With LDA, we obtain for RuCoPtAl in F4̄3m a density of states within about 0.2 eV of the Fermi energy of 1.040 states/eV per atom, a ⟨vF⟩ of 1.772 10⁵ m/s, a spin polarization near the Fermi level of 14.04 % and a max. atomic spin moment ms of 1.190 μ_B.

With r2SCAN, we obtain for Zr₂CdAl in P4/mmm a density of states within about 0.2 eV of the Fermi energy of 0.699 states/eV per atom, a ⟨vF⟩ of 3.836 10⁵ m/s, a shear modulus (VRH average) of 43.74 GPa, a Young's modulus (Voigt–Reuss–Hill average) of 114.2 GPa, a stiffness matrix element C11 of 132.8 GPa and a stiffness matrix element C12 of 88.54 GPa.

With optB88-vdW, we obtain for Hf₃PN in Cmcm a density of states within about 0.2 eV of the Fermi energy of 0.296 states/eV per atom.

With LDA, we obtain for Y₂BiO₂ in I4/mmm a density of states within about 0.2 eV of the Fermi energy of 0.119 states/eV per atom.

Calculations on Co₈Pt in I4/mmm (with the lattice vectors of Co₈Ni) with HSE06 yield a density of states within about 0.2 eV of the Fermi energy of 0.397 states/eV per atom, a spin polarization near the Fermi level of -51.90 % and a max. atomic spin moment ms of 2.059 μ_B.

With vdW-DF-cx, we obtain for Zr4Co4AlSn in C2/m a density of states within about 0.2 eV of the Fermi energy of 1.047 states/eV per atom.

With rVV10+SOC, we obtain for shandite-type Rh₃Pb₂S₂ (biaxially strained by +1.6% in the (0001) plane, cell otherwise fixed) a density of states within about 0.2 eV of the Fermi energy of 0.592 states/eV per atom.

Calculations on PbHg₄S₅ in I4/mmm (at a pressure of 2 GPa) with PBEsol yield a density of states within about 0.2 eV of the Fermi energy of 0.309 states/eV per atom.

Calculations on Cu₂HgPbSeTe₃ in Cm with rSCAN yield a density of states within about 0.2 eV of the Fermi energy of 0.241 states/eV per atom.

With PBEsol+SOC, we obtain for gadolinium(III) hydride in P6₃/mmc a density of states within about 0.2 eV of the Fermi energy of 0.039 states/eV per atom, a max. atomic spin moment ms of 6.758 μ_B and a maximum on-site orbital magnetic moment (absolute value) of 0.015 μ_B.

With r2SCAN, we obtain for Sc₆O in P3̄1m (-2.4% (0001) biaxial strain) a density of states within about 0.2 eV of the Fermi energy of 1.436 states/eV per atom, a total energy per atom referenced to zero strain of 13.13 meV atom⁻¹ and a direction-averaged in-plane stress σip (positive for tension) of -4.224 GPa.

With TM, we obtain for purple plague (gold dialuminide) in Fm3̄m (-1% [110] uniaxial strain) a density of states within about 0.2 eV of the Fermi energy of 0.303 states/eV per atom, a ⟨vF⟩ of 10.82 10⁵ m/s, a total energy per atom referenced to zero strain of 0.391 meV atom⁻¹ and a uniaxial normal stress (compression negative) of -0.788 GPa.

Calculations on WPt₄Ag₃ in I4/mmm with TM yield a density of states within about 0.2 eV of the Fermi energy of 0.559 states/eV per atom.

Calculations on CoPd₂PtTe₆ in R3̄ (at a pressure of 1 GPa) with HSE12s yield a density of states within about 0.2 eV of the Fermi energy of 0.334 states/eV per atom.

Calculations on Ag₇Al₂ in P3̄m1 with LAK yield a density of states within about 0.2 eV of the Fermi energy of 0.269 states/eV per atom.

Calculations on CsMg₂Pb₂As₃ in Pmmm (with the lattice vectors of CsMg₂Cd₂As₃) with TASK yield a density of states within about 0.2 eV of the Fermi energy of 0.113 states/eV per atom.

With HSE06, we obtain for LaYSbBi in R3m (+2% strain along [112̄0], no Poisson relaxation) a density of states within about 0.2 eV of the Fermi energy of 0.092 states/eV per atom, a total energy per atom referenced to zero strain of 4.024 meV atom⁻¹ and a uniaxial normal stress (compression negative) of 1.917 GPa.

Calculations on Ni₄In₃Sn₂Sb in P3m1 (biaxially strained by -3.6% in the (0001) plane, cell otherwise fixed) with r²SCAN-L yield a density of states within about 0.2 eV of the Fermi energy of 0.350 states/eV per atom.

Calculations on Ba₂InP₂ in Cmc2₁ (biaxially strained by +1.5% in the (001) plane, cell otherwise fixed) with r2SCAN (remark: doubtful) yield a density of states within about 0.2 eV of the Fermi energy of 0.285 states/eV per atom.

With HSE12s+SOC, we obtain for ordered CoGa₀.₈Al₀.₂ in P4/mmm (+0.75% [110] uniaxial strain) (remark: doubtful: the cells may be in different spin or electronic states, so their differences needn't come from the stated change) a density of states within about 0.2 eV of the Fermi energy of 0.232 states/eV per atom.

Calculations on FeCo₅Al₄ in P4/mmm (at a pressure of 5 GPa) with r2SCAN yield a density of states within about 0.2 eV of the Fermi energy of 0.250 states/eV per atom, a spin polarization near the Fermi level of 47.40 % and a max. atomic spin moment ms of 2.977 μ_B.

With r2SCAN, we obtain for Mo₄Co₃Cu₃ in P3m1 a density of states within about 0.2 eV of the Fermi energy of 0.708 states/eV per atom, a spin polarization near the Fermi level of -8.00 % and a max. atomic spin moment ms of 2.005 μ_B.

With PBEsol, we obtain for CoNiCu₆ in P4/mmm a density of states within about 0.2 eV of the Fermi energy of 0.852 states/eV per atom, a spin polarization near the Fermi level of -54.90 % and a max. atomic spin moment ms of 1.375 μ_B.

Calculations on VCo in Pm3̄m (+3% [111] uniaxial strain) with HSE06 yield a density of states within about 0.2 eV of the Fermi energy of 0.229 states/eV per atom, a spin polarization near the Fermi level of 59.09 % and a max. atomic spin moment ms of 1.814 μ_B.